DFT results

- Ti substituting for Al at the Σ5 (210)[001] symmetric tilt grain boundary in RuAl with the CsCl structure, most open Al substitutional site, solute coverage 1/1.19 nm⁻²: DFT-r2SCAN (remark: not checked against measurements) solute binding energy relative to a substitutional site in bulk RuAl, negative if bound 0.00 eV
- P occupying Ru sites at the coincidence-lattice interface of RuAl(110) against Ta-terminated TaN(0001) (WC structure), one solute per 1.51 nm² of interface, lattice-matched at 6:10 surface cells with a 24.7° twist, mismatch strain of 1.6% and -0.5% taken up by TaN: RPBE (remark: not checked against measurements; an idealized interface, with no sites tried inside the TaN; a lower, rearranged form isn't counted) segregation energy at the most stable site, relative to a substitutional site in bulk RuAl (negative = favorable segregation) -0.92 eV